DFT results

crystal  system  method  remark  result
a 2-atom Ir cluster on bare monoclinic HfO2(-111)  lowest form found, unreacted with the surface  r2SCAN+rVV10  this method missed its lab check; rests on an intact structure that is metastable against reacting with the surface  binding energy per atom relative to isolated adatoms (positive = bound) 1.22 eV; ΔE for detaching one adatom to infinite separation on the surface 2.44 eV; energy per atom above the bulk-metal reference 3.36 eV; energy released per atom on forming the adsorbed cluster from free gas-phase atoms (positive if exothermic) 4.22 eV
low-density non-crystalline InGaZnO4 (mass density 4.75 g/cm³)  H atom (neighbours Zn at 1.71 Å (which has 3 O), Zn at 1.86 Å (3 O); nearest O at 2.61 and 2.64 Å) at an O vacancy holding two H (charge 0; as two H on metals; the missing O was bonded to 1 In and 3 Zn; nearest metals Zn at 1.9 Å, In at 2.0 Å, Zn at 2.1 Å, Zn at 2.9 Å and Zn at 3.1 Å)  LAK on r2SCAN geometries  such values missed their lab check, which had only other elements; a learned potential made the glass  C_Q(²H) 0.031 MHz; electric-field-gradient (EFG) asymmetry η 0.85
perovskite cell of 4 SrTiO3 units with 3 of its strontium atoms replaced by barium  lowest arrangement found, (110) film at +2% biaxial strain, space group Pm, pseudocubic axes a ≤ b  DFT (PBEsol)  not checked against measurements; for one orientation of the dopants; omits the quantum motion that keeps real SrTiO3 non-polar; includes local shifts around the defects  avg. Ti polar shift ∥ a 0.108 angstrom; average polar displacement of Ti along b 0.108 angstrom; polar displacement parallel to c averaged over titanium sites 0.145 angstrom
a-In–Ga–Zn–O with cation ratio In:Ga:Zn = 4:2:3  O atom (bonded to 3 In and 1 Zn; 2.65 Å from the defect) at interstitial H (charge -1; as H on metal; nearest metals Zn at 1.6 Å, In at 1.9 Å, In at 2.4 Å, In at 3.1 Å and In at 3.2 Å)  LAK on r2SCAN geometries  such values missed their lab check; a learned potential made the glass; usually not the lowest form at this charge; includes a lasting rearrangement of the glass  nuclear quadrupole coupling constant C_Q of ¹⁷O -1.95 MHz
otherwise clean silicon (001)-(2×1) surface  reaction AsH2* → AsH* + H* (decomposition of an adsorbed fragment; the group's H moves to a surface Si atom that is two bonds from its site, and its As atom bonds to a surface Si atom that is two bonds from its site) at the two atoms of one dimer (Si-AsH2 and Si-H), 2.36 nm² surface cell  r2SCAN+rVV10  a bare dimer is flat rather than buckled in some state; its electronic state is in doubt  interatomic distance of the newly created H-Si bond in the reaction product 1.49 angstrom; interatomic distance of the newly created As-Si bond in the reaction product 2.51 angstrom
appearance of F⁺ from gaseous SbOF3 under electron impact (co-products: SbOF2 + 2 e⁻)  -  ωB97M-V//ωB97X-D3(BJ)  not checked against measurements; unsure, as CCSD(T) disagrees  E_th (thermochemical, 0 K) 20.97 eV
single gas-phase pair of neutral Rh and Ag atoms  lowest state found, referenced to the free atoms  scalar-relativistic CCSD(T)  not checked against measurements; less sure, as one determinant describes the pair poorly  interaction energy at a separation of 0.45 Å 4102.8 eV
Janus MoSSe homobilayer with atomic sequence S-Mo-Se-Se-Mo-S and stacking sequence AbA BcB from bottom to top  bottom-up stacking notation, uppercase anions  r2SCAN+rVV10  not checked against measurements  interlayer distance between facing atomic planes 3.312 angstrom; dipole potential step (upper vacuum relative to lower vacuum) -36.0 mV; interlayer shear frequency ω_S in the rigid-layer model 17.2 cm^-1; out-of-plane rigid-layer mode frequency 30.8 cm^-1; valence band splitting at the K point (top two bands) 41 meV; interlayer electrostatic potential difference (top minus bottom, averaged over each layer's atoms) -34.0 mV